DFT results

We ran r2SCAN+rVV10 on Bi3Se4 [C2/m] and found that its plasma frequency is 2.79 eV, its rms Fermi velocity is 5.51 ×10⁵ m/s, its resistivity times mean free path is 36.4 ×10⁻¹⁶ Ω m², its lowest plasma frequency is 1.45 eV, its highest plasma frequency is 3.27 eV and its resistivity times mean free path along best axis is 26.2 ×10⁻¹⁶ Ω m².
We ran DFT-r2SCAN on As1 Ba2 Pd8 [Amm2, orthorhombic] and found that its plasma frequency is 2.83 eV, its rms Fermi velocity is 3.70 ×10⁵ m/s, its resistivity times mean free path is 23.8 ×10⁻¹⁶ Ω m², its lowest plasma frequency is 1.69 eV, its highest plasma frequency is 3.43 eV and its resistivity times mean free path along best axis is 16.2 ×10⁻¹⁶ Ω m².